DFT results

[r2SCAN+rVV10] m-ZrO₂ (P21/c) with Si on 6.25% of cation sites, arranged so the dopants fill neighbouring cation planes in turn, the planes normal to the polar phase's b axis, σ = 0, Zr₃₀Si₂O₆₄ supercell (remark: the monoclinic phase is strongly distorted): mean Bader net atomic charge on silicon = 3.29 e, mean Bader net atomic charge on zirconium = 2.68 e, mean Bader net atomic charge on oxygen = -1.36 e
[r2SCAN+rVV10] non-polar orthorhombic (Pbcn) HfO2 with Si on 6.25% of the cation sites, with the dopants filling adjacent cation planes in turn, normal to the polar phase's b axis, stress-free, Hf30Si2O64 cell: mean Bader net atomic charge on silicon = 3.31 e, mean Bader net atomic charge on hafnium = 2.74 e, mean Bader net atomic charge on oxygen = -1.39 e
[r2SCAN+rVV10] t-phase Hf₀.₅Zr₀.₅O₂ (space group P42/nmc) with 6.25 cation% Si, polar-phase (001) in-plane lattice, ε_∥ = -3%, this phase in its lowest-energy epitaxial orientation, single quasirandom Hf₁₅Zr₁₅Si₂O₆₄ supercell (remark: the tetragonal cell is distorted, and is tetragonal only on average): mean Bader net atomic charge on silicon = 3.32 e, mean Bader net atomic charge on hafnium = 2.72 e, mean Bader net atomic charge on zirconium = 2.69 e, mean Bader net atomic charge on oxygen = -1.37 e